Computed values

| formula | space group | case | theory | calculated smallest direct gap [eV] | observed |
|---|---|---|---|---|---|
| BaSr2Sn3O9 | P4/mmm | - | LDA | 2.161 | - |
| NbYO₄ | No. 65 | P = 7.5 GPa | LDA | 2.461 | NbYO4 (C2/c) at ambient pressure: optical gap = 4.4 eV (luminescence excitation spectrum) |
| GeSi₂ | No. 156 | - | PBE0 | 2.473 | - |
| SnSiO₄ | No. 150 | cell parameters taken from GeSiO₄ | PBE0 | 4.781 | - |
| MoWSe₄ | - | freestanding sheet, +2.25% uniaxial strain along the shortest lattice vector | GLLB-SC | 2.037 | - |
| SiGe | Cm | - | GW (G0W0 from PBEsol) | 1.052 | - |
| Mg3Se2Te | P-3m1 | - | HSEsol | 2.073 | - |
| GeSi5 | P2/m | on the lattice of SnSi5 | HSE06 | 1.355 | - |